DFT results

r²SCAN predicts that Co3Ni4Pt4 [No. 71] has a density of states at the Fermi energy including spin-orbit interaction of 0.91 per eV per atom and a cohesive energy including spin-orbit coupling of 4.89 eV/atom.
r²SCAN predicts that V6RuIr [No. 38] has a bulk modulus B of 247 GPa.
r2SCAN+rVV10 gives La6As2Te3Se [No. 12] a plasma energy of 3.06 eV, a vF,rms of 5.10 ×10⁵ m/s, a product of resistivity and mean free path of 28.1 ×10⁻¹⁶ Ω m², a min. plasma freq. of 2.68 eV, a maximum plasma energy ħω_p of 3.23 eV and a ρλ along the most favorable axis of 25.3 ×10⁻¹⁶ Ω m².
r²SCAN gives BaZn2V2O8 [No. 147] an energy spacing of the two uppermost valence bands of 0.00 eV.